* wurtzite Zn$_{0.67}$Mg$_{0.33}$O:Sn with 2.08% cation-site substitution and 2.08% of cation sites vacant for charge compensation, stress-free, one quasi-random Zn30Mg16SnO48 cell, single domain: DFT (LDA) (remark: not checked against measurements; linear only in small strains) e31 -0.52 C/m², e15 -0.44 C/m², substrate-clamped piezoelectric coefficient (e$_{31}$,f) -3.52 C/m²
* orthorhombic HfSi$_2$ (space group No. 63), single Hf self-diffusion hop by the vacancy mechanism, 3.66 Å jump with fractional vector -1, 0, 0: DFT-PBEsol (remark: not checked against measurements; another atom leaves its site on the way) migration energy E$_m$ 5.50 eV
* an adlayer of atomic Br on Al-terminated Al3Ta(110), 1.4 nm² cell: r²SCAN+rVV10//rev-vdW-DF2 (remark: not checked against measurements) adsorbate formation energy averaged over the layer, 0.7 nm⁻², with the chemical potential set by Br$_2$(g) -2.29 eV, adsorbate formation energy averaged over the layer, 2.9 nm⁻², with the chemical potential set by Br$_2$(g) -2.20 eV, adsorbate formation energy averaged over the layer, 4.3 nm⁻², with the chemical potential set by Br$_2$(g) -2.15 eV
* CH$_2$OH on Co/Si-terminated CoSi$_2$(110): r²SCAN+rVV10//rev-vdW-DF2 (remark: the same calculation in rev-vdW-DF2 missed its lab check) formation energy relative to CH$_4$(g), H$_2$O(g) and H$_2$(g) 0.81 eV